GGA-PBE predicts that WTaC2 (space group Pmm2) (remark: doubtful: it includes the strain energy of another functional's geometry) has a formation enthalpy of -0.20 eV atom⁻¹.

PBEsol+D3 gives half-Heusler LiCdAs a formation enthalpy of -0.49 eV atom⁻¹.

PET-OMat-S (machine-learned potential) predicts that Ag1 Al3 Ir1 Ni1 (space group P4mm, #99) has a formation enthalpy of -0.55 eV atom⁻¹.

r²SCAN predicts that C1 Hf1 N1 Nb1 (space group P3m1, #156) has a formation enthalpy of -1.21 eV atom⁻¹.